First-principles data

At the HISS level, PdAu2Zn2 (R-3m) shows a theoretical energy band gap of 0.00 eV.
According to DFT-HSE06, the (110) surface plane of tetragonal rutile vanadium(IV) oxide (t_film = 12.8 Å) (remark: doubtful) has a theoretical energy band gap of 0.70 eV. When bulk VO2 (monoclinic, P21/c) is measured, the optical gap is 0.62 eV (semiconducting phase, just below the 340 K transition, optical measurements).
At the DFT-HSE06 level, Cs2PoI6 (Fm-3m, #225) shows a theoretical energy band gap of 2.48 eV.
At the HSE12s level, the (100) surface plane of CaBa8 (I4/mmm, #139) (t_film = 6.4 Å) shows a theoretical energy band gap of 0.00 eV.
At the vdW-DF-cx level, BiSc4TeS2 (Pmmm, #47) shows a theoretical energy band gap of 0.00 eV.
At the DFT-HSE06 level, GaTi2 (Cmcm, #63) shows a theoretical energy band gap of 0.00 eV.
At the TASK level, the (11-20) surface plane of AlBAs2 (R3m, #160) (t_film = 7.3 Å) shows a theoretical energy band gap of 1.38 eV.
According to DFT-HSE06, the (100) surface plane of InB4Sb5 (Imm2, #44) (t_film = 3.7 Å) has a theoretical energy band gap of 1.57 eV.
According to SOGGA, Co3Nb4 (P6/mmm, #191) has a theoretical energy band gap of 0.00 eV.
At the DFT-r2SCAN level, the (010) surface plane of GaCdAgTe3 (Cm, #8) (t_film = 8.9 Å) shows a theoretical energy band gap of 1.72 eV.
At the DFT-HSE06 level, a (110)-cut slab of In5AgMg4 (approximately 9 Å thick, with Ga on the outermost In sites) shows a theoretical energy band gap of 0.00 eV.
According to DFT-r2SCAN, the (0001) surface plane of SnGa2Co2 (P-3m1, #164) (t_film = 9.7 Å) has a theoretical energy band gap of 0.00 eV.
At the DFT-r2SCAN level, the (101) surface plane of MoTa3 (P4/nmm, #129) (t_film = 9.4 Å) shows a theoretical energy band gap of 0.00 eV.
According to DFT-r2SCAN, the (11-20) surface plane of ordered Ga0.75Al0.25P0.25Sb0.75 (P3m1, #156) (t_film = 6.3 Å) has a theoretical energy band gap of 0.70 eV.
At the LDA+SOC level, the (11-20) surface plane of Ag2CaS2 (P-3m1, #164) (t_film = 4.1 Å) shows a theoretical energy band gap of 1.17 eV.
According to DFT-HSE06, the (100) surface plane of ordered TlBr0.8I0.2 (C2/m, #12) (t_film = 6.8 Å) has a theoretical energy band gap of 3.13 eV.
At the DFT-PBEsol level, the (11-20) surface of VSnO2 (R-3m) (4.6 Å film) shows a theoretical energy band gap of 0.00 eV.
At the DFT-HSE06 level, the (11-20) surface plane of SnNi2 (P6_3/mmc, #194) (t_film = 8.5 Å) shows a theoretical energy band gap of 0.00 eV.
At the DFT-HSE06 level, Ca3AgIn2 (P4/mmm) shows a theoretical energy band gap of 0.00 eV.
At the DFT-HSE06 level, the (100) surface plane of ZnCu3Ni4 (I4/mmm, #139) (t_film = 4.0 Å) shows a theoretical energy band gap of 0.00 eV.
According to DFT-PBEsol, the (11-20) surface plane of Ni2PdPt (R-3m, #166) (t_film = 5.3 Å) has a theoretical energy band gap of 0.00 eV.
According to HSEsol, Zr3N (R-3c, #167) has a theoretical energy band gap of 0.00 eV.
According to DFT-PBEsol, the (111) surface of AuGa2 (Fm-3m) (3.5 Å film) has a theoretical energy band gap of 0.00 eV. In the lab, bulk AuGa2 (CaF2 type, Fm-3m) shows a band gap of 0 eV (a metal, no gap).
At the DFT-r2SCAN level, the (100) surface plane of GaCu2Y2 (Immm, #71) (t_film = 4.1 Å) shows a theoretical energy band gap of 0.00 eV.